{"compound": "InGaZnO4 with an amorphous structure", "system": "Zn atom (bonded to 5 O; 2.66 Å from the defect) at interstitial H (charge +1; as a hydroxyl; nearest metals Ga at 2.5 Å, Zn at 2.5 Å, Zn at 2.7 Å, Ga at 2.8 Å and Ga at 3.0 Å)", "method": "r2SCAN meta-GGA", "remark": "such values missed their lab check; a learned potential made the glass; includes a lasting rearrangement of the glass", "C_Q (e²qQ/h) of ⁶⁷Zn [MHz]": 15.8, "η (EFG)": 0.65}